DFT results

Within ωB97M-V/SMD//B3LYP-D4 with no outer waters, Al(C4H4O4)(H2O)5⁺ (aq) (octahedral, singlet, ligand bound by 1 carboxyl O; ligand, in any protonation state: succinate) is found to have a HOMO energy of -10.064 eV, a LUMO energy (may be a diffuse state) of 0.438 eV, a continuum solvation energy of -469.8 kJ/mol and a dipole moment (about the center of mass) of 21.65 D.
[Ir(OH)6]2− in water (doublet state, octahedral geometry) was studied in ωB97M-V/SMD//B3LYP-D4 with no outer waters, where its HOMO energy equals -8.382 eV, its LUMO energy (may be a diffuse state) equals -0.100 eV, its continuum solvation energy equals -937.6 kJ/mol and its dipole moment (about the center of mass) equals 2.74 D.